Calculated properties

[transition-state theory on r²SCAN+rVV10] otherwise clean Si(001) surface in its 2×1 reconstruction under +1.5% in-plane strain, reaction SiH2* → SiH* + H* (decomposition of an adsorbed fragment; the group's H moves to a surface Si atom that is bonded to its site) bridging neighbouring atoms of two dimers in one row (Si and Si), 2.44 nm² supercell (remark: this method missed its lab check on barriers; a bare dimer is flat rather than buckled in some state; a state with two lone dangling bonds may have a lower, spin-polarized form; on this stretched face a flat dimer may be lower): log10 of the rate coefficient for crossing the barrier, in s⁻¹, at 400 °C = 6.5, log10 of the rate coefficient for crossing the barrier, in s⁻¹, at 600 °C = 8.1, log10 of the rate coefficient for crossing the barrier, in s⁻¹, at 800 °C = 9.1, log10 of the rate coefficient for crossing the barrier, in s⁻¹, at 1000 °C = 9.7
[transition-state theory on rev-vdW-DF2//r²SCAN+rVV10] Si(110) with H termination away from the reaction site, reaction I* + H* → HI(g) (recombinative desorption) at two bonded surface atoms (Ge-I and Ge-H), 1.25 nm² supercell (remark: r2SCAN+rVV10 missed its lab check on barriers; the products lie above the transition state): log10 of the rate coefficient for crossing the barrier, in s⁻¹, at 400 °C = 0.7, log10 of the rate coefficient for crossing the barrier, in s⁻¹, at 600 °C = 3.6, log10 of the rate coefficient for crossing the barrier, in s⁻¹, at 800 °C = 5.5, log10 of the rate coefficient for crossing the barrier, in s⁻¹, at 1000 °C = 6.8
[transition-state theory on HSE06-D3(BJ)//r²SCAN+rVV10] aminated (001) monoclinic HfO2 covered by 3.8 bridging NH2 and 3.8 bridging OH per square nanometre, etch step *Hf + *NH2 + HCl(g) + H2O(g) → *Hf-Cl + H2O(g) + NH3(g) (HCl turning NH2 into NH3, with H2O as the proton's relay), 1.06 nm² supercell (remark: not checked against measurements; a barrierless path may exist; a lower path may exist; the barrier may be largely the molecule's release from another site; the products lie above the transition state; the surface is metastable, as it has a lower form): log10 k_ads→TS (s⁻¹) at 25 °C, adsorbed state as reactant = 5.4, log10 k_ads→TS (s⁻¹) at 250 °C, adsorbed state as reactant = 8.4, log10 k_ads→TS (s⁻¹) at 600 °C, adsorbed state as reactant = 10.0
[transition-state theory on r²SCAN+rVV10] α-cristobalite SiO2(101) with 4.9 Q3 silanols (single Si-OH) per nm², reaction O-Ru(C5H5)* + H2O → O-Ru(OH)* + CpH (co-reactant's ligand exchange; following O-H* + RuCp2 → O-Ru(C5H5)* + CpH; the grafted Ru is bonded to one O and one OH of the surface), 1.63 nm² supercell (remark: this method missed its lab check on barriers; a lower path may exist; a spin crossing wasn't calculated; the products lie above the transition state): log10 k_ads→TS (k in s⁻¹) at 400 °C = 3.3
[transition-state theory on HSE06-D3(BJ)//r²SCAN+rVV10] NH2/NH-terminated β-Si3N4(0001) (6.0 NH2 nm⁻², 6.0 NH nm⁻²), reaction N-H* + SiMe3Cl → N-SiMe2Cl* + CH4 (first ligand exchange), 1.50 nm² supercell (remark: r2SCAN+rVV10 missed its lab check on barriers; a higher saddle may lie on the way): log10 k_ads→TS (k in s⁻¹) at 300 °C = -7.8, log10 k_ads→TS (k in s⁻¹) at 400 °C = -5.1
[transition-state theory on HSE06-D3(BJ)//r²SCAN+rVV10] GaN(11-20) surface without adsorbates, reaction In(CH3)3(g) → In(CH3)2* + CH3* (dissociative adsorption; In(CH3)2 goes to the N atom and CH3 to the Ga atom) at two bonded surface atoms (bare Ga and bare N), 1.14 nm² supercell (remark: r2SCAN+rVV10 missed its lab check on barriers; a lower path may exist): log10 k_ads→TS (k in s⁻¹) at 700 °C = 11.7, log10 k_ads→TS (k in s⁻¹) at 900 °C = 12.0, log10 k_ads→TS (k in s⁻¹) at 1100 °C = 12.2
[transition-state theory on rev-vdW-DF2//r²SCAN+rVV10] (2×1) phase of H-covered Ge(001), reaction H* + H* → H2(g) (recombinative desorption) at neighbouring atoms of two dimers in one row (Ge-H and Ge-H), 2.56 nm² supercell (remark: r2SCAN+rVV10 missed its lab check on barriers): log10 of the rate coefficient for crossing the barrier, in s⁻¹, at 300 °C = 1.9, log10 of the rate coefficient for crossing the barrier, in s⁻¹, at 400 °C = 3.6, log10 of the rate coefficient for crossing the barrier, in s⁻¹, at 500 °C = 4.9
[transition-state theory on HSE06-D3(BJ)//r²SCAN+rVV10] hydroxylated wurtzite ZnO(0001), OH_br density = 5.6 nm⁻² (br = bridging), reaction O-H* + AlCl3 → O-AlCl2* + HCl (first ligand exchange), 1.08 nm² supercell (remark: r2SCAN+rVV10 missed its lab check on barriers; the polar slab has an unscreened field): log10 of the rate coefficient in s⁻¹ for the barrier crossing out of an intermediate at 100 °C = -17.2, log10 of the rate coefficient in s⁻¹ for the barrier crossing out of an intermediate at 200 °C = -10.6, log10 of the rate coefficient in s⁻¹ for the barrier crossing out of an intermediate at 300 °C = -6.3, log10 of the rate coefficient in s⁻¹ for the barrier crossing out of an intermediate at 400 °C = -3.3
[transition-state theory on r²SCAN+rVV10] Mo(110) with 0.9×10¹⁴ I/cm² on its terrace, etch step *Mo + *I → MoI(g) (the Mo is an adatom, and takes I from the terrace), 1.12 nm² supercell (remark: not checked against measurements; the products lie above the transition state): log10 of the rate coefficient for barrier crossing in s⁻¹ at 25 °C = 7.5, log10 of the rate coefficient for barrier crossing in s⁻¹ at 250 °C = 9.6, log10 of the rate coefficient for barrier crossing in s⁻¹ at 600 °C = 10.8
[transition-state theory on rev-vdW-DF2//r²SCAN+rVV10] H-covered 4H-SiC(000-1) with bilayer steps, apart from the reacting sites, reaction SiH3* + H* → SiH2* + H2(g) (elimination from an adsorbed fragment; the group's H leaves with the other site's H) at two neighbouring atoms of a step's edge (Si-SiH3 and Si-H), 2.62 nm² supercell (remark: not checked against measurements): log10 of the rate coefficient for crossing the barrier, in s⁻¹, at 1100 °C = 3.6, log10 of the rate coefficient for crossing the barrier, in s⁻¹, at 1350 °C = 5.3, log10 of the rate coefficient for crossing the barrier, in s⁻¹, at 1600 °C = 6.5
[transition-state theory on r²SCAN+rVV10] clean silicon (001) 2×1 surface under an equibiaxial in-plane strain of −1.5%, reaction In (second layer) + Si (top layer) → In (top layer) + Si (second layer) (direct exchange between the top two layers; the two bonded atoms swap places directly, with no adatom or vacancy to help), 2.29 nm² supercell (remark: not checked against measurements; the surface rearranged as it relaxed): log10 of the rate coefficient for crossing the barrier, in s⁻¹, at 400 °C = 6.9, log10 of the rate coefficient for crossing the barrier, in s⁻¹, at 600 °C = 8.4, log10 of the rate coefficient for crossing the barrier, in s⁻¹, at 800 °C = 9.3, log10 of the rate coefficient for crossing the barrier, in s⁻¹, at 1000 °C = 10.0
[transition-state theory on rev-vdW-DF2//r²SCAN+rVV10] otherwise clean Ge(001)-2×1, reaction H* + H* → H2(g) (recombinative desorption) at the two atoms of one dimer (Ge-H and Sn-H), 2.56 nm² cell (remark: r2SCAN+rVV10 missed its lab check on barriers; the surface rearranged as it relaxed): log10 of the rate coefficient for crossing the barrier, in s⁻¹, at 300 °C = 2.7, log10 of the rate coefficient for crossing the barrier, in s⁻¹, at 400 °C = 4.3, log10 of the rate coefficient for crossing the barrier, in s⁻¹, at 500 °C = 5.5
[transition-state theory on RPBE//r²SCAN+rVV10] clean silicon (001) 2×1 surface under an equibiaxial in-plane strain of −1.5%, reaction As (adatom) + Si (top layer) → As (top layer) + Si (adatom) (an adatom's exchange into the top layer), 2.29 nm² supercell (remark: not checked against measurements): log10 of the rate coefficient for crossing the barrier, in s⁻¹, at 400 °C = 5.9, log10 of the rate coefficient for crossing the barrier, in s⁻¹, at 600 °C = 7.6, log10 of the rate coefficient for crossing the barrier, in s⁻¹, at 800 °C = 8.6, log10 of the rate coefficient for crossing the barrier, in s⁻¹, at 1000 °C = 9.3
[transition-state theory on HSE06-D3(BJ)//r²SCAN+rVV10] pristine GaAs(001) c(4×4)β, reaction PH2C(CH3)3(g) → PHC(CH3)3* + H* (dissociative adsorption) at the two atoms of one dimer (bare As and bare As), for the centre dimer of a block in a cell of 1.28 nm² (remark: r2SCAN+rVV10 missed its lab check on barriers): log10 k_ads→TS (k in s⁻¹) at 400 °C = -2.1, log10 k_ads→TS (k in s⁻¹) at 550 °C = 0.6, log10 k_ads→TS (k in s⁻¹) at 700 °C = 2.5
[transition-state theory on r²SCAN+rVV10] Ru(0001) with 6.0×10¹⁴ Cl/cm² on its terrace, etch step *RuOCl2 + *Cl → RuOCl3(g) (the Ru is an adatom, and takes Cl from the terrace), 1.01 nm² supercell (remark: not checked against measurements; a structure isn't fully relaxed; the products lie above the transition state): log10 of the rate coefficient for barrier crossing in s⁻¹ at 25 °C = 8.7, log10 of the rate coefficient for barrier crossing in s⁻¹ at 250 °C = 10.4, log10 of the rate coefficient for barrier crossing in s⁻¹ at 600 °C = 11.3
[transition-state theory on r²SCAN+rVV10] Rh(111) with 4.0×10¹⁴ F/cm² on its terrace, etch step *RhF3 + *F → RhF4(g) (the Rh is an adatom, and takes F from the terrace), 0.99 nm² supercell (remark: not checked against measurements; a higher saddle may lie on the way; r2SCAN+rVV10's magnetism here may be an artefact; the products lie above the transition state): log10 of the rate coefficient for barrier crossing in s⁻¹ at 25 °C = 7.6, log10 of the rate coefficient for barrier crossing in s⁻¹ at 250 °C = 9.8, log10 of the rate coefficient for barrier crossing in s⁻¹ at 600 °C = 10.9
[transition-state theory on HSE06-D3(BJ)//r²SCAN+rVV10] HfF4(100), ligand transfer F* + Ga(NMe2)3 → NMe2* + GaF(NMe2)2, which hands NMe2 to a top Hf atom (originally bonded to 6 F), 1.52 nm² cell (remark: r2SCAN+rVV10 missed its lab check on barriers; a higher saddle may lie on the way; a lower path may exist; the products lie above the transition state): log10 k_ads→TS (s⁻¹) at 150 °C, adsorbed state as reactant = 1.9, log10 k_ads→TS (s⁻¹) at 250 °C, adsorbed state as reactant = 3.9, log10 k_ads→TS (s⁻¹) at 350 °C, adsorbed state as reactant = 5.2
[transition-state theory on RPBE//r²SCAN+rVV10] clean Si(001)-(2×1) with a top layer of Ge, reaction Ga (adatom) + Ge (top layer) → Ga (top layer) + Ge (adatom) (an adatom's exchange into the top layer), 2.36 nm² supercell (remark: not checked against measurements): log10 of the rate coefficient for crossing the barrier, in s⁻¹, at 400 °C = 6.8, log10 of the rate coefficient for crossing the barrier, in s⁻¹, at 600 °C = 8.1, log10 of the rate coefficient for crossing the barrier, in s⁻¹, at 800 °C = 9.0, log10 of the rate coefficient for crossing the barrier, in s⁻¹, at 1000 °C = 9.5
[transition-state theory on rev-vdW-DF2//r²SCAN+rVV10] β-Ga2O3(010), hydroxylated, terminal OH 5.8 nm⁻², bridging OH 5.8 nm⁻², reaction O-H* + SnBr4 → O-SnBr3* + HBr (first ligand exchange), 1.37 nm² supercell (remark: r2SCAN+rVV10 missed its lab check on barriers; a higher saddle may lie on the way; a lower path may exist; the products lie above the transition state): log10 k_ads→TS (k in s⁻¹) at 400 °C = 3.6
[transition-state theory on RPBE//r²SCAN+rVV10] pristine Ti(0001) surface, reaction MoCl5 → MoCl4* + Cl* (dissociative adsorption), 1.19 nm² supercell (remark: r2SCAN+rVV10 missed its lab check on barriers; its electronic state is in doubt; r2SCAN+rVV10's magnetism here may be an artefact): log10 k_ads→TS (k in s⁻¹) at 100 °C = 11.7, log10 k_ads→TS (k in s⁻¹) at 200 °C = 11.8, log10 k_ads→TS (k in s⁻¹) at 300 °C = 12.0, log10 k_ads→TS (k in s⁻¹) at 400 °C = 12.0
[transition-state theory on RPBE//r²SCAN+rVV10] clean Si(001)-2×1, strained by −3.0% in its plane, reaction Ga (adatom) + Si (top layer) → Ga (top layer) + Si (adatom) (an adatom's exchange into the top layer), 2.22 nm² cell (remark: not checked against measurements; a bare dimer is flat rather than buckled in some state; a structure isn't fully relaxed): log10 of the rate coefficient for crossing the barrier, in s⁻¹, at 400 °C = 3.2, log10 of the rate coefficient for crossing the barrier, in s⁻¹, at 600 °C = 5.4, log10 of the rate coefficient for crossing the barrier, in s⁻¹, at 800 °C = 6.8, log10 of the rate coefficient for crossing the barrier, in s⁻¹, at 1000 °C = 7.8